DFT results

r²SCAN predicts that the (110) surface of WMoN2 [Pmm2] (5.0 Å film) has an electron work function of 3.75 eV.

optB86b-vdW predicts that a (10-10) film of CV2 (about 10 Å thick, with W for the outermost V) has an electron work function of 4.29 eV.

r²SCAN gives the (100) Hf$_3$Ge$_2$ surface [P4/mbm] (14.2 Å film) an electron work function of 3.92 eV.

GGA-PBE gives the (010) α-zirconium monosilicide surface (9.5 Å film) an electron work function of 3.51 eV.

GGA-PBEsol gives the (010) Ag$_2$CuAl$_2$ surface [Immm] (5.9 Å film) an electron work function of 4.17 eV.

LDA gives the (11$\bar{2}$0) ordered In$_{0.5}$Ga$_{0.5}$Te surface [R$\bar{3}$m] (8.3 Å film) an electron work function of 4.81 eV.

PW91 gives the (100) surface of Co2GeSi [P21] (13.6 Å film) an electron work function of 4.41 eV.

GGA-PBE gives the (110) surface of Mo3MnAl2 [P4mm] (8.7 Å film) (remark: doubtful) an electron work function of 4.49 eV.

GGA-PBEsol predicts that the (010) ordered W$_{0.25}$Mo$_{0.75}$ surface [Immm] (8.9 Å film) has an electron work function of 4.75 eV.

r²SCAN predicts that the (010) surface of Ti4CN3 [C2/m] (7.5 Å film) has an electron work function of 3.25 eV.

GGA-PBE gives a neutral vacant Ni site ($\mathrm{Va_{Ni}}$) in a sheet of nickel gallium sulfide (28-atom cell) an electron work function of 4.97 eV.

GGA-PBEsol predicts that a (100) film of titanium monosilicide (about 7 Å thick, with Hf for the outermost Ti) has an electron work function of 3.76 eV.

GGA-PBE predicts that the (100) PdNiGeSi surface [Pmn2$_1$] (8.4 Å film) has an electron work function of 4.58 eV.

r²SCAN predicts that the (110) IrCo$_2$Ni surface [Pmmm] (4.2 Å film) (remark: not the ground state) has an electron work function of 5.08 eV.

GGA-PBEsol predicts that the (110) surface of NbW2CrP2 [P4mm] (9.0 Å film) (remark: doubtful) has an electron work function of 4.69 eV.

rev-vdW-DF2 gives the (0001) Pt$_2$Si$_3$ surface [P6$_3$/mmc] (12.1 Å film) an electron work function of 4.51 eV.